* Rh4NiPt3Ge4 (P-43m): DFT-HSE06 computed bandgap 0.0 eV
* Ge2PtSe2Te2 (#12): HSE06+D3 computed bandgap 0.6 eV
* CuNi2Mo (110) (#123), 3.7 Å film: DFT-HSE06 computed bandgap 0.0 eV
* Ti2PbBaO6 (#25): evGW0@r²SCAN computed bandgap 4.5 eV